DFT results

We ran r2SCAN+rVV10 on orthorhombic cesium indium antimonide Cs₂InSb (Amm2) and found that its average Bader volume of Cs is 45.5 Å^3, its average Bader volume of In is 45.1 Å^3 and its average Bader volume of Sb is 55.5 Å^3.
We ran r2SCAN on triclinic Fe-Zn compound Fe₃Zn₂ (P1̄) and found that its average Bader volume of Fe is 12.2 Å^3 and its average Bader volume of Zn is 12.9 Å^3.
When monoclinic RbHTeOF₄ (C2/c) is calculated with r2SCAN, the average Bader volume of Rb is 26.4 Å^3, the average Bader volume of H is 1.5 Å^3, the average Bader volume of Te is 16.5 Å^3, the average Bader volume of O is 17.4 Å^3 and the average Bader volume of F is 16.6 Å^3.
We ran r2SCAN+rVV10 on C12H13NO3S (P21) and found that its average Bader volume of C is 9.2 Å^3, its average Bader volume of H is 6.3 Å^3, its average Bader volume of O is 16.9 Å^3, its average Bader volume of N is 14.1 Å^3 and its average Bader volume of S is 26.6 Å^3.
When Cs4LiNp3O12 (I4/mmm) is calculated with r2SCAN+U, the average Bader volume of Cs is 29.1 Å^3, the average Bader volume of Li is 4.8 Å^3, the average Bader volume of Np is 13.9 Å^3 and the average Bader volume of O is 15.0 Å^3.
We ran r2SCAN on monoclinic Sc-Ni-Sn compound Sc₄Ni₂Sn₅ (P2/m) and found that its average Bader volume of Sc is 11.8 Å^3, its average Bader volume of Ni is 18.8 Å^3 and its average Bader volume of Sn is 28.3 Å^3.
We ran r2SCAN on cubic Sc-Au-Zn-In compound ScAuZnIn (F4̄3m) and found that its average Bader volume of Sc is 11.4 Å^3, its average Bader volume of Au is 25.4 Å^3, its average Bader volume of Zn is 17.9 Å^3 and its average Bader volume of In is 19.4 Å^3.
We ran r2SCAN on tetragonal Y-Au-Ga compound Y₃Au₂Ga (P4/mmm) and found that its average Bader volume of Y is 16.1 Å^3, its average Bader volume of Au is 30.6 Å^3 and its average Bader volume of Ga is 28.3 Å^3.
We ran r2SCAN on CaNiIn2 (Cmcm) and found that its average Bader volume of Ca is 14.4 Å^3, its average Bader volume of Ni is 18.9 Å^3 and its average Bader volume of In is 26.0 Å^3.
When orthorhombic Ca-La-Ni-Zn compound CaLaNiZn (Amm2) is calculated with r2SCAN, the average Bader volume of Ca is 15.9 Å^3, the average Bader volume of La is 27.0 Å^3, the average Bader volume of Ni is 25.9 Å^3 and the average Bader volume of Zn is 28.8 Å^3.
When rhombohedral calcium tantalum vanadium nitride Ca₃Ta₃VN₈ (R3̄m) is calculated with r2SCAN, the average Bader volume of Ca is 11.5 Å^3, the average Bader volume of Ta is 10.0 Å^3, the average Bader volume of V is 7.9 Å^3 and the average Bader volume of N is 14.1 Å^3.
We ran r2SCAN+rVV10 on monoclinic Sn-Bi compound SnBi₂ (C2/m) and found that its average Bader volume of Sn is 28.9 Å^3 and its average Bader volume of Bi is 33.3 Å^3.
When KMg2ReN4 (Pmn21) is calculated with r2SCAN, the average Bader volume of K is 17.4 Å^3, the average Bader volume of Mg is 5.8 Å^3, the average Bader volume of Re is 12.9 Å^3 and the average Bader volume of N is 18.8 Å^3.
We ran r2SCAN on monoclinic RbNaSO₄ (P2₁/m) and found that its average Bader volume of Rb is 24.8 Å^3, its average Bader volume of Na is 8.7 Å^3, its average Bader volume of S is 3.6 Å^3 and its average Bader volume of O is 16.9 Å^3.
When orthorhombic Pr-Ag-Sn compound Pr₃Ag₄Sn₄ (Immm) is calculated with r2SCAN, the average Bader volume of Pr is 22.8 Å^3, the average Bader volume of Ag is 22.0 Å^3 and the average Bader volume of Sn is 28.7 Å^3.
We ran r2SCAN on orthorhombic palladium copper arsenide Pd₆Cu₅As (Immm) and found that its average Bader volume of Pd is 15.5 Å^3, its average Bader volume of Cu is 11.2 Å^3 and its average Bader volume of As is 13.6 Å^3.
When monoclinic Rh-Au-Al compound RhAuAl₂ (Cm) is calculated with r2SCAN, the average Bader volume of Rh is 22.7 Å^3, the average Bader volume of Au is 24.0 Å^3 and the average Bader volume of Al is 6.2 Å^3.
When tetragonal Sc-Hf-Pt compound ScHf₃Pt₁₂ (P4/mmm) is calculated with r2SCAN, the average Bader volume of Sc is 9.2 Å^3, the average Bader volume of Hf is 11.3 Å^3 and the average Bader volume of Pt is 17.7 Å^3.
We ran r2SCAN on Ti4NiRu (P4/mmm) and found that its average Bader volume of Ti is 12.4 Å^3, its average Bader volume of Ni is 18.1 Å^3 and its average Bader volume of Ru is 20.9 Å^3.
When tetragonal ordered Mg₀.₅Hg₀.₂₅Cd₀.₂₅S (I4̄2m) is calculated with r2SCAN, the average Bader volume of Mg is 6.4 Å^3, the average Bader volume of Hg is 25.3 Å^3, the average Bader volume of Cd is 20.5 Å^3 and the average Bader volume of S is 33.6 Å^3.
We ran r2SCAN on rhombohedral Ta-Mn-Zn compound TaMnZn (R3̄m) and found that its average Bader volume of Ta is 16.9 Å^3, its average Bader volume of Mn is 12.9 Å^3 and its average Bader volume of Zn is 13.6 Å^3.
When monoclinic BaSrLuBiO₆ (Pc) is calculated with r2SCAN, the average Bader volume of Ba is 22.5 Å^3, the average Bader volume of Sr is 17.3 Å^3, the average Bader volume of Lu is 11.5 Å^3, the average Bader volume of Bi is 12.2 Å^3 and the average Bader volume of O is 14.5 Å^3.
We ran r2SCAN on hexagonal scandium aluminum antimonide Sc₆AlSb₂ (P6̄2m) and found that its average Bader volume of Sc is 14.8 Å^3, its average Bader volume of Al is 38.2 Å^3 and its average Bader volume of Sb is 41.4 Å^3.
We ran r2SCAN on orthorhombic titanium chromium germanide TiCrGe (Pnma) and found that its average Bader volume of Ti is 11.3 Å^3, its average Bader volume of Cr is 13.3 Å^3 and its average Bader volume of Ge is 21.0 Å^3.